DFT results

AgInHfS4 [Imma, #74] / r2SCAN shifted to the HSE06 gap / refractive index at 589 nm (along a): 3.15 / refractive index at 589 nm (along b): 3.17 / refractive index at 589 nm (along c): 3.04
Ra2MnF6 [P-3m1] / r2SCAN+U shifted to the HSE06 gap / refractive index at 589 nm (across c): 1.62 / refractive index at 589 nm (along c): 1.61
C4H4CdN4O6 [P21/c, #14] / r2SCAN+rVV10 shifted to the HSE06 gap / refractive index at 589 nm (along b): 1.66 / refractive index at 589 nm (along c): 1.74 / refractive index at 589 nm (perpendicular to the bc plane): 1.81
K2SnSe3 [P-1] / r2SCAN+rVV10 shifted to the HSE06 gap / refractive index at 589 nm (at 31° from a): 2.26 / refractive index at 589 nm (at 44° from c): 2.38 / refractive index at 589 nm (at 34° from b): 2.40
C13H16O3 [P21, #4] / r2SCAN+rVV10 shifted to the HSE06 gap / refractive index at 589 nm (at 40° from a): 1.64 / refractive index at 589 nm (along b): 1.70 / refractive index at 589 nm (at 33° from c): 1.76
RbCdBr2F [P21/m, #11] / r2SCAN+rVV10 shifted to the HSE06 gap / refractive index at 589 nm (nearly perpendicular to the bc plane): 1.77 / refractive index at 589 nm (at 9° from c): 1.82 / refractive index at 589 nm (along b): 1.86
C10H16ClCuN4S2 [C2/c, #15] / r2SCAN+rVV10 shifted to the HSE06 gap / refractive index at 589 nm (nearly perpendicular to the bc plane): 1.73 / refractive index at 589 nm (along b): 1.76 / refractive index at 589 nm (at 9° from c): 1.91
Ba3NBr3 [C2/m] / r2SCAN+rVV10 shifted to the HSE06 gap / refractive index at 589 nm (at 30° from c): 1.93 / refractive index at 589 nm (at 42° from a): 2.02 / refractive index at 589 nm (along b): 2.08
RbNa(NH2)2 [Pnma, #62] / r2SCAN+rVV10 shifted to the HSE06 gap / refractive index at 589 nm (along a): 1.64 / refractive index at 589 nm (along b): 1.64 / refractive index at 589 nm (along c): 1.65
FrNaF2 [P4/nmm] / r2SCAN shifted to the HSE06 gap / refractive index at 589 nm (across c): 1.53 / refractive index at 589 nm (along c): 1.54
Rb2GaNpCl6 [P-1, #2] / r2SCAN+rVV10 shifted to the HSE06 gap / refractive index at 589 nm (at 27° from c): 1.73 / refractive index at 589 nm (at 64° from c): 1.75 / refractive index at 589 nm (at 20° from a): 1.77
Bi2ZnF8 [C2/m, #12] / r2SCAN shifted to the HSE06 gap with spin–orbit coupling / refractive index at 589 nm (at 7° from c): 1.68 / refractive index at 589 nm (along b): 1.69 / refractive index at 589 nm (nearly perpendicular to the bc plane): 1.71
YbCO3 [Pmmn, #59] / r2SCAN shifted to the HSE06 gap with spin–orbit coupling / refractive index at 589 nm (along a): 2.11 / refractive index at 589 nm (along b): 2.24 / refractive index at 589 nm (along c): 2.24
FrCr(CO3)2 [R-3, #148] / r2SCAN+U shifted to the HSE06 gap / refractive index at 589 nm (across c): 1.83 / refractive index at 589 nm (along c): 1.62
KNa2HfF8 [P2/m] / r2SCAN shifted to the HSE06 gap / refractive index at 589 nm (at 6° from c): 1.38 / refractive index at 589 nm (along b): 1.39 / refractive index at 589 nm (nearly perpendicular to the bc plane): 1.58
LaTeCl [Pnma] / r2SCAN+rVV10 shifted to the HSE06 gap / refractive index at 589 nm (along a): 3.08 / refractive index at 589 nm (along b): 3.08 / refractive index at 589 nm (along c): 2.87